First-principles data

Compound	Symmetry	Case	Functional	Remark	Result
FeCuSb2O6	R3, No. 146	-	PBEsol	-	density of states within about 0.4 eV of the Fermi level 0.405 states/eV per atom; spin polarisation near the Fermi level -27.29 %
PtAgF4	Fmmm, No. 69	-	PBEsol	-	density of states within about 0.4 eV of the Fermi level 1.017 states/eV per atom
Y5Ni2Te	Fmmm, No. 69	I replacing Te, 1 in 4	HSE06	-	density of states within about 0.4 eV of the Fermi level 0.699 states/eV per atom
La8SbP3Te4	R-3m, No. 166	neutral Sb antisite on the Te site (site 2 of 2), 32-atom cell	r²SCAN	-	density of states within about 0.4 eV of the Fermi level 0.402 states/eV per atom
La12InSn3	P4/mmm	-	MGGAC	-	density of states within about 0.4 eV of the Fermi level 1.197 states/eV per atom
Ni3CuAl2	Cmmm, No. 65	-	PBEsol	-	density of states within about 0.4 eV of the Fermi level 0.471 states/eV per atom
CuAl2-type Ta2Ni	I4/mcm	Ge substituting for Ni, 1 in 8	HSE06	-	density of states within about 0.4 eV of the Fermi level 0.622 states/eV per atom
Sr2Ir5Ge4	Fmmm	neutral Sr vacancy, 33-atom cell	PBEsol	-	density of states within about 0.4 eV of the Fermi level 0.363 states/eV per atom
CuPS	Pnma, No. 62	C replacing P, 1 in 8	HSE06	-	density of states within about 0.4 eV of the Fermi level 0.149 states/eV per atom
Rb2NaNbOF5	I4mm, No. 107	S replacing F (4-fold site), 1 in 20	r2SCAN+D3(BJ)	doubtful: the average over energy may be far from the value at the Fermi level itself, and can even change the other way	density of states within about 0.4 eV of the Fermi level 0.274 states/eV per atom
TiRuGe	Pnma	neutral Ru vacancy, 24-atom cell	HSE06	-	density of states within about 0.4 eV of the Fermi level 0.293 states/eV per atom
Zr4CN2O	Cmmm	-	r²SCAN	-	density of states within about 0.4 eV of the Fermi level 0.274 states/eV per atom; shear modulus (Hill average) 137.7 GPa; Young's modulus (Hill average) 344.9 GPa; energy of mixing from Zr4C3O and Zr4N3O in the Cmmm structure -39.13 meV/atom; Poisson's ratio (Hill average) 0.253; longitudinal speed of sound in a polycrystal 7.675 km/s